First-principles data

[r²SCAN] an O vacancy near the interface of Al2O3 on GaN(0001), 1.1 Å into the amorphous Al2O3 from interface 2, the N face, (000-1), of GaN against Al2O3 (remark: one site in one model; one charge is only metastable; the glass itself may hold the carrier; the defect moves or rebonds away from this site; the same calculation in HSE06 missed its lab check): 0/-1 trap level above the GaN valence band edge = 3.08 eV
[HISS] nitrogen vacancy near the SiO₂/GaN(1-100) interface, in GaN, 1.7 Å from interface 1, bonded to 4 Ga atoms (remark: one site in one model; the defect moves or rebonds away from this site; its rebonding leaves an atom further out short of a bond; the same calculation in HSE06 missed its lab check): +2/+1 trap level above the GaN valence band edge = 0.49 eV
[HSE] nitrogen vacancy near the Al₂SiO₅/GaN(0001) interface, 0.8 Å deep in GaN, interface 2, N-face (000-1) GaN/Al₂SiO₅ (remark: one site in one model; one charge is only metastable; this method missed its lab check): -1/-2 trap level above the GaN valence band edge = 4.21 eV, -2/-3 trap level above the GaN valence band edge = 4.46 eV
[r²SCAN] near-interface V_Al in a pseudomorphic Al₀.₂₅Ga₀.₇₅N/GaN(0001) heterostructure, 6.1 Å into the Al₀.₂₅Ga₀.₇₅N from interface 2, the N-face (000-1) of GaN against Al₀.₂₅Ga₀.₇₅N, site bonded to 4 N (remark: one site in one model; a metastable level in HSE06; the defect moves or rebonds away from this site; the same calculation in HSE06 missed its lab check): +3/+2 trap level above the GaN valence band edge = 0.31 eV